DFT results

α-cristobalite SiO2(101) with 4.9 single silanols per nm², band of the skeletal bend at C bonded to three C and Hf (mixed with the skeletal bend at CH bonded to two C and Hf; 2 modes per cell) at the reacting site after the step O-H* + Hf(MeCp)2Me(OMe) → O-Hf(MeCp)2Me* + MeOH, 1.6 nm² cell
functional: r²SCAN+rVV10
remark: such values missed their lab check in r2SCAN+rVV10; the product may have lower forms
mean harmonic wavenumber weighted by IR intensity: 631 cm-1
harmonic band position after H → D exchange: 556 cm-1